Computed values

Compound  Space group  Case  Method  Remark  Workfunction [eV]
(100) tetragonal La-Pd-Al compound LaPd₅Al₂ surface  I4/mmm  d_slab = 4.2 Å  r²SCAN  -  3.84
PdNiSn  P-62m  (10-10) surface, 6.1 Å film  SG4  -  4.52
Mg3RhCu2  P4/mmm  (110) surface, 4.4 Å film  r2SCAN+SOC  -  3.51
(100) monoclinic Ca-In-Bi compound CaIn₃Bi₂ surface  C2/c  d_slab = 10.6 Å  GGA-PBEsol  -  4.06
Zr4PtSi  P4/mcc  (101) surface, 8.3 Å film  WC  -  3.25
(101̄0) hexagonal Ir-Co compound IrCo₅ surface  P6̄2m  d_slab = 11.3 Å  r²SCAN  -  4.47
Ti-Ir-Au compound TiIrAu  -  (100) thin film, approximately 13 Å thick, indexed in the ordered unit cell, with Pt on the outermost Au sites  LDA  -  4.75
Mg-Ga-Al compound Mg₃Ga₂Al  -  (010) thin film, ~7 Å thick ({001} of the parent tetragonal lattice), outermost Mg replaced by Ag  r²SCAN  doubtful  4.42